Computed values

Task: estimate the DFT-HSE06 result for a carbon vacancy close to the interface between an Al2O3 overlayer and 4H-SiC(0001) (Al2O3 on silicon-face (0001) 4H-SiC, site in the SiC 4.0 Å away from interface 1, with 4 nearest-neighbour Si) (remark: one site in one model; this method missed its lab check).
Answer: vertical level above valence band of 4H-SiC (charge +1 to 0) 2.33 eV, relaxation energy after the vertical transition (charge +1 to 0) 0.75 eV, vertical level above valence band of 4H-SiC (charge 0 to +1) 0.81 eV, relaxation energy after the vertical transition (charge 0 to +1) 0.77 eV and mass-weighted displacement ΔQ between the charge states (+1/0) 2.2 amu^½ Å

Q: What does DFT-HSE06 give for C interstitial near the nitrided SiO2/4H-SiC interface on the polar faces (0.6 Å into the amorphous SiO2 from interface 2, the C face, (000-1), of 4H-SiC against nitrided SiO2, bonded to 2 C at charge +2, bonded to 1 C + 3 Si at charge -2) (remark: one site in one model; one charge is only metastable; includes a wider rearrangement of the stack; the defect moves or rebonds away from this site; not converged with the cell's size; its depth differs with its charge; this method missed its lab check; includes rebonding)?
A: The vertical level above valence band of 4H-SiC (charge +2 to +1) is 1.62 eV, the relaxation energy after the vertical transition (charge +2 to +1) is 3.04 eV and the mass-weighted displacement ΔQ between the charge states (+2/+1) is 16.4 amu^½ Å.